According to HSE12, In replacing Sn in CdSnS2 [P4/mmm, no. 123] (on 1 of 8 sublattice sites) has an electronic density of states near the Fermi level (within about 0.4 eV) of 0.111 states/eV per atom.